[DFT (PBEsol)] clean Rh(111), band of the symmetric Rh-C stretch of C bonded to O and three Rh (mixed with the motion of the slab's own bonds; one mode per cell) at the reacting site after the step Ni(CO)4 → Ni(CO)3* + CO*, A_cell = 1.0 nm² (remark: not checked against measurements; the product may have lower forms): I_IR per cell (E ⊥ surface) = 0.1 km/mol
[DFT (r2SCAN)] Ta (space group Im-3m), N bound to a monovacancy, N coordinated by 6 Ta (remark: rough, from a coarse k-mesh): trace of the relaxation volume tensor = -2.8 Å3
[rev-vdW-DF2] NH2/NH-terminated amorphous Si3N4 (4.3 NH2/nm², 4.3 NH/nm²), band of the wag of NH2 bonded to Si (mixed with the rock of CH3 bonded to Si; the lower in wavenumber of 2 such; one mode per cell) at the reacting site after the step N-H* + SiMe3(NMe2) → N-SiMe3* + HNMe2, A_cell = 1.2 nm² (remark: such values missed their lab check in r2SCAN+rVV10; one small patch, and a learned potential made the glass; the product may have lower forms; less sure, as it couples to atoms that were held): wave number (harmonic) = 656 cm-1
[PBE0-D3(BJ)/SMD//B3LYP-D4] Zr–O bond cleavage in ZrF3-OZr(OH)3 (a cluster model of ZrO2) by HF together with H3O⁺ in aqueous solution, 3 additional explicit water molecules, 1 M pre-associated etchant, alternative to the lowest pathway found, incoming group binds to the metal first (remark: this method missed its lab check; the metal has fewer neighbors than in many solids, so may react far more easily than its film; the metal may hold too few waters; ωB97M-V's barriers on metals are below measured ones; forms with a further bridge, which can be much lower, were left out): ΔG‡ at 25 °C (maximum rise in G from the reactants or any prior minimum) = 43.5 kJ mol⁻¹